Simulation summary

r2SCAN on r2SCAN+rVV10 geometries predicts that a C atom (bonded to 3 H and N; one of 6 alike) of intact adsorbed HfCp(NMe2)3 on bare (110)-oriented tungsten surface (at a coverage of 0.88/nm²) (remark: partly dissociated, with a bond stretched by over 18%; the hole is probably overscreened in this small cell; a charge-transfer final state, so the main line may lie higher) has a number of electrons gained by the adsorbate on core-hole formation from Bader analysis, which overestimates the charge transfer of 0.71.